First-principles data

SnGeSi (space group C2/m), (100) biaxial strain, ε = -0.8% by rev-vdW-DF2 => calculated band gap 0.00 eV